Calculated properties

Task: estimate the r2SCAN result for NbRh6Zn5 (Cmmm).
Answer: reflectance (450 nm) 56 %, reflectance (550 nm) 53 %, reflectance (633 nm) 53 % and reflectance (650 nm) 53 %

Q: What does r2SCAN give for TaMo3BeB3 (Amm2)?
A: The reflectance (450 nm) is 47 %, the reflectance (550 nm) is 50 %, the reflectance (633 nm) is 51 % and the reflectance (650 nm) is 51 %.